{"compound": "TiSiC2(11-20) slab", "space_group": "P3m1, #156", "system": "9.7 Å thick film", "method": "DFT (LDA)", "conduction band minimum below the vacuum level [eV]": 3.63}
{"compound": "MnP2SnS6", "system": "2D sheet", "method": "hybrid DFT (HSE06)", "conduction band minimum below the vacuum level [eV]": 3.70}
{"compound": "cubic BAs(110) slab", "space_group": "F-43m, #216", "system": "11.8 Å thick film", "method": "HSE06@PBE", "conduction band minimum below the vacuum level [eV]": 4.54}
{"compound": "NaLaO2(11-20) slab", "space_group": "R-3m, #166", "system": "5.4 Å thick film", "method": "DFT (LDA)", "conduction band minimum below the vacuum level [eV]": 1.82}
{"compound": "C", "system": "P substituting for C in a sheet, 1 in 32", "method": "DFT (PBEsol)", "conduction band minimum below the vacuum level [eV]": 4.30}
{"compound": "WSSe", "system": "neutral S vacancy (V_S) in a sheet, supercell size: 36 atoms", "method": "HSE06@PBE", "remark": "doubtful", "conduction band minimum below the vacuum level [eV]": 4.14}
{"compound": "SnS2(110) slab", "space_group": "I-42d, #122", "system": "6.5 Å thick film", "measured": "SnS2 (P-3m1): electron affinity 4.2 eV", "method": "PBE0@PBE", "conduction band minimum below the vacuum level [eV]": 4.31}
{"compound": "In2SeS", "space_group": "Cm", "system": "sheet, 2 layers", "method": "PBE+D3(BJ)", "remark": "doubtful", "conduction band minimum below the vacuum level [eV]": 3.94}
{"compound": "K2NaCl3(11-20) slab", "space_group": "P-3m1, #164", "system": "6.5 Å thick film", "method": "HSE06@PBE", "conduction band minimum below the vacuum level [eV]": 1.44}
{"compound": "4H-CdI2", "space_group": "P63mc", "system": "sheet, 1 layer", "method": "DFT (LDA)", "conduction band minimum below the vacuum level [eV]": 4.01}
{"compound": "wurtzite MgSe(10-10) slab", "system": "3.7 Å thick film", "method": "DFT (LDA)", "conduction band minimum below the vacuum level [eV]": 3.10}
{"compound": "BiSbS3", "space_group": "P2_1/m, #11", "system": "2D sheet, 1-layer", "method": "PBEsol+D3(BJ)", "conduction band minimum below the vacuum level [eV]": 5.24}